Simulation summary

formula	space group	method	calculated lowest direct band-gap energy E_dir [eV]
K2HSBr	P21/m	HSE06	4.546